Computed values

DFT (r2SCAN) run on BaIr2Ga2 (I4/mmm) finished: electrons per atom (filled shells, Ba 5p) = 5.9, band centre from the Fermi level (filled shells, Ba 5p) = -13.20 eV, electrons per atom (filled shells, Ir 5d) = 8.2, band centre from the Fermi level (filled shells, Ir 5d) = -2.44 eV, electrons per atom (filled shells, Ga 4s) = 1.3, band centre from the Fermi level (filled shells, Ga 4s) = -6.83 eV
r²SCAN shifted to the HSE06 gap run on potassium erbium vanadium oxide K3ErV2O8 (No. 164) finished: refractive index at long wavelengths = 1.83, electronic permittivity = 3.33, refractive index at 589 nm = 1.86, birefringence at long wavelengths = 0.072, birefringence at 589 nm = 0.076, Abbe number = 29
DFT (r2SCAN) run on magnesium cadmium telluride MgCd3Te4 (No. 121) finished: r2SCAN gap without the coupling = 1.69 eV
DFT (r2SCAN) run on RuPd3In4 intermetallic (No. 123) finished: nearest neighbours (Ru–In) = 2.77 Å, nearest neighbours (Pd–In) = 2.82 Å
hybrid DFT (HSE06) run on NaCa3RuO6 (R-3c) finished: theoretical least direct gap = 2.85 eV
DFT (r2SCAN) run on scandium zirconium zinc nitride Sc2ZrZnN (No. 123) finished: plasma frequency = 3.18 eV, rms Fermi velocity = 4.16 ×10⁵ m/s, resistivity times mean free path = 20.7 ×10⁻¹⁶ Ω m², lowest plasma frequency = 2.73 eV, highest plasma frequency = 3.92 eV, resistivity times mean free path along best axis = 14.6 ×10⁻¹⁶ Ω m²
DFT (r2SCAN) run on TaNi2Ru (I4/mmm) finished: permittivity at 633 nm (ε1) = 7.6, permittivity at 633 nm (ε2) = 29
r²SCAN+rVV10 shifted to the HSE06 gap run on C3H7NO4 (Pna21) finished: refractive index at long wavelengths = 1.57, electronic permittivity = 2.46, refractive index at 589 nm = 1.59, birefringence at long wavelengths = 0.039, birefringence at 589 nm = 0.044, Abbe number = 47